Q: What does r2SCAN with HSE06's shift give for a-Si₀.₆₁H₀.₃₄O₀.₀₅ (1.906 g/cm3) (remark: a learned potential made the glass; this method failed a lab check: refractive index)?
A: The optical constant n at 633 nm is 3.104.